Computed values

Formula, Symmetry, System, Theory, E_vac − EF [eV]
FePdNi, I4mm, "(100) facet, 6.5 Å slab", DFT (PBEsol), 4.43